DFT results

According to DFT (LDA), CrGeV₆ (space group Pm3̄, No. 200) has an electronic DOS in a window of about ±0.2 eV centered on the Fermi energy of 0.869 states/eV per atom.
At the DFT-r2SCAN level, Mo5Al2C2N (space group R-3m) (at 15 GPa) shows an electronic DOS in a window of about ±0.2 eV centered on the Fermi energy of 0.832 states/eV per atom.
According to PBEsol+D3(BJ), Al₂Au₃Sr (space group P6/mmm, No. 191) (remark: doubtful) has an electronic DOS in a window of about ±0.2 eV centered on the Fermi energy of 0.362 states/eV per atom.
At the DFT-PBEsol level, GaRuV (space group P6₃/mmc, No. 194) shows an electronic DOS in a window of about ±0.2 eV centered on the Fermi energy of 0.721 states/eV per atom, an arithmetic mean of the Voigt and Reuss shear moduli of 54.71 GPa, an aggregate Young's modulus Y (VRH) of 151.6 GPa, a C11 of 358.5 GPa, a C12 of 205.0 GPa and a C13 of 102.0 GPa.
At the DFT-r2SCAN level, MAX-phase CGaV₂ (-2.4% (101̄0) biaxial strain) shows an electronic DOS in a window of about ±0.2 eV centered on the Fermi energy of 0.558 states/eV per atom, a strain energy E_s of 18.24 meV per atom and a ⟨σ_∥⟩ (tension positive) of -10.56 GPa.
At the DFT-PBEsol level, bcc platinum shows an electronic DOS in a window of about ±0.2 eV centered on the Fermi energy of 0.960 states/eV per atom and a mean Fermi speed of 6.842 10⁵ m/s.
At the mBEEF level, Hf3RuRh2 (space group P4/mmm) (at 12 GPa) shows an electronic DOS in a window of about ±0.2 eV centered on the Fermi energy of 0.677 states/eV per atom.
According to DFT-PBEsol, TiCu2 (space group Cmcm) (+1.5% uniaxial strain along [001], other dimensions held) has an electronic DOS in a window of about ±0.2 eV centered on the Fermi energy of 0.571 states/eV per atom, a strain energy E_s of 2.370 meV per atom and an axial stress under uniaxial loading (tensile positive) of 3.688 GPa.
According to WC, ScCu4Sn (space group F-43m) has an electronic DOS in a window of about ±0.2 eV centered on the Fermi energy of 0.684 states/eV per atom.
According to r2SCAN+rVV10, Cu₄Ni₃Rh (space group I4/mmm, No. 139) (pressurized to 10 GPa) has an electronic DOS in a window of about ±0.2 eV centered on the Fermi energy of 1.132 states/eV per atom, a spin polarization ratio near the Fermi energy of -68.75 % and a maximum local spin moment of 0.672 Bohr magnetons.
At the DFT-PBEsol level, CdFe₆Ta (space group P4/mmm, No. 123) shows an electronic DOS in a window of about ±0.2 eV centered on the Fermi energy of 0.737 states/eV per atom, a spin polarization ratio near the Fermi energy of -61.97 %, a maximum local spin moment of 2.307 Bohr magnetons, a MAE per atom (> 0 for easy axis) of 0.057 meV per atom, a magnetocrystalline anisotropy energy per unit volume (positive values favor an easy axis) of 0.714 MJ/m³ and an orbital magnetic moment of the most magnetic element of 0.072 Bohr magnetons.
At the DFT-r2SCAN level, CuMgO₄Zn₂ (space group I4̄2m, No. 121) (pressurized to 6 GPa) shows an electronic DOS in a window of about ±0.2 eV centered on the Fermi energy of 0.579 states/eV per atom, a spin polarization ratio near the Fermi energy of -99.90 % and a maximum local spin moment of 0.602 Bohr magnetons.
According to DFT-PBEsol, PdSi₂Ti (space group P4/mmm, No. 123) (-1% (001) biaxial strain) has an electronic DOS in a window of about ±0.2 eV centered on the Fermi energy of 0.466 states/eV per atom, a mean Fermi speed of 4.417 10⁵ m/s, a strain energy E_s of 1.930 meV per atom and a ⟨σ_∥⟩ (tension positive) of -2.406 GPa.
At the DFT-PBEsol level, AgPt₇ (space group R3̄m, No. 166) shows an electronic DOS in a window of about ±0.2 eV centered on the Fermi energy of 1.548 states/eV per atom.
According to OFR2, Ag₄AlCu₃ (space group I4/mmm, No. 139) has an electronic DOS in a window of about ±0.2 eV centered on the Fermi energy of 0.296 states/eV per atom.
According to DFT-r2SCAN, D019 Ir₃W (space group P6₃/mmc, No. 194) has an electronic DOS in a window of about ±0.2 eV centered on the Fermi energy of 0.516 states/eV per atom.